Simulation summary

| formula | symmetry | theory | result |
|---|---|---|---|
| triclinic Cr7(PO4)6 | P-1, no. 2 | r²SCANh | calculated least direct gap 1.54 eV; density 3.86 g/cm³; energy above competing phases 15 meV/atom |
| trigonal Fe8PtGa7Te8O48 | P312, no. 149 | HSE | calculated band gap 0.90 eV |